{"compound": "Ca4Mg", "space_group": "P-421c", "method": "MEAM (force field)", "lowest ω_opt(Γ) (< 0 if imaginary) [1/cm]": 46.03}